Computed values

## Ta4GeC3 (space group P-43m), +1% uniaxial strain along [001]
LDA results
density: 11.06 g/cm³
mean distance to the nearest neighbour: 2.130 Å
shortest distance from Ge to its first shell of neighbours: 2.509 Å
longest distance from Ge to its first shell of neighbours: 2.509 Å
mean transverse strain: -0.367 %

## MgSe (space group P6_3mc)
GGA-PBE results
density: 3.183 g/cm³
mean distance to the nearest neighbour: 2.595 Å
lattice constant a: 4.243 Å
lattice constant c: 34.56 Å
mean distance from the Mg site to its 4 nearest neighbours: 2.596 Å
experimental value: MgSe (cubic): density = 4.2 g/cm³